Q: What does LDA give for Sn on the In site in indium monobismuthide (P-6m2) (on 1 of 18 sublattice sites) (remark: doubtful: the cells may differ in a second way, such as a distortion that only some of them made, so their differences needn't come from the stated change)?
A: The average DOS within approximately ±0.4 eV of the Fermi level is 0.507 states/eV per atom.

Task: estimate the SG4 result for a neutral Ca vacancy in CaAu3Al7 (R-3c) (44-atom cell).
Answer: average DOS within approximately ±0.4 eV of the Fermi level 0.352 states/eV per atom

Q: What does r²SCAN+SOC give for the intermetallic CuAuSn(100) surface (I4/mmm) (t_film = 8.2 Å) (remark: doubtful: the k-mesh, or the interpolation on it, may be too coarse)?
A: The electron work function is 4.46 eV.

Q: What does LDA give for the ordered Hg0.8Zn0.2Se0.4Te0.6(11-20) surface (R3m) (t_film = 6.6 Å)?
A: The calculated electronic band gap is 0.93 eV.